Computed values

Crystal	System	Functional	Remark	Result
α-cristobalite SiO2(101) with 4.9 single silanols per nm²	surface O atom (bonded to H and Si, and to Ir of the adsorbate; level with the adsorbate-free surface's top heavy atom) beside the adsorbed product of the step O-H* + Ir(EtCp)(cod) → O-Ir(cod)* + EtCpH (cod = 1,5-cyclooctadiene), coverage 0.61 per nm²	r2SCAN ΔSCF on r2SCAN+rVV10 geometries	its lab check passed, but had no case like this; the product may have lower forms	core-level O 1s binding energy (from the vacuum level of the adsorbate-free surface, calibrated to one measured line) 539.43 eV; core-level O 1s binding-energy shift (relative to the substrate's own line) 1.46 eV; initial-state part of the O 1s shift (relative to the substrate's own line) 1.43 eV; final-state (screening) part of the O 1s shift (relative to the substrate's own line) 0.03 eV
α-Al₂O₃ (0001) (hydroxylated, bridging OH: 15.3 nm⁻²)	surface O atom (bonded to 2 Al, and to Al of the adsorbate; accepting an H bond from O; level with the adsorbate-free surface's top heavy atom) beside the adsorbed product of the step O-AlMe2* + O3 → O-AlMe(OOOMe)* (earlier: AlMe3 monomer binds at O-H and loses Me as CH4), coverage 0.73 per nm²	HSE06 ΔSCF on r2SCAN+rVV10 geometries	its lab check passed, but had no case like this; the product may have lower forms	core-level O 1s binding energy (from the vacuum level of the adsorbate-free surface, calibrated to one measured line) 533.85 eV; core-level O 1s binding-energy shift (relative to the substrate's own line) -0.31 eV
hydroxylated monoclinic HfO2(-111), with 2.3 terminal OH and 2.3 bridging OH per nm²	surface O atom (bonded to Hf, and to Hf of the adsorbate; accepting an H bond from O; level with the adsorbate-free surface's top heavy atom) beside the adsorbed product of the step O-Hf(C5H5)(NMe2)2* + O3 → O-Hf(NMe2)2(C5H5O3)* (earlier: HfCp(NMe2)3 binds at O-H and loses NMe2 as HNMe2), coverage 0.76 per nm²	HSE06 ΔSCF on r2SCAN+rVV10 geometries	its lab check passed, but had no case like this; the product may have lower forms	core-level O 1s binding energy (from the vacuum level of the adsorbate-free surface, calibrated to one measured line) 535.00 eV; core-level O 1s binding-energy shift (relative to the substrate's own line) -0.19 eV